G0W0 with spin-orbit coupling predicts that As₃Ga₅S₃ (Pmm2) has a calculated E_gap of 1.9 eV. hybrid DFT (HSE06) predicts that B₃Ba₃BrO₉Sn₂ (C222₁) has a calculated E_gap of 3.6 eV. hybrid DFT (HSE06) gives Li₂TbTe₄Y (P2/m) (remark: 4f levels left out) a calculated E_gap of 1.0 eV. DFT (r2SCAN) predicts that Ge₄Sc₃Sr₂ (Pnma) has a calculated E_gap of 0.0 eV. hybrid DFT (HSE06) predicts that MgO₃Zr (R3c) has a calculated E_gap of 6.5 eV. r2SCAN+rVV10 gives Bi₄Ca₅Pb₆Te₁₈ (C2/m) a calculated E_gap of 0.0 eV. hybrid DFT (HSE06) predicts that pyrochlore O₇Sm₂Ti₂ (remark: 4f levels left out) has a calculated E_gap of 4.5 eV. Experiment gives it a band gap of 3.5 eV. DFT (r2SCAN) gives pyrochlore La2Ti2O7 (Fd-3m) a calculated E_gap of 3.3 eV. When La2Ti2O7 (monoclinic perovskite, P21) is measured, the band gap is 3.8 eV.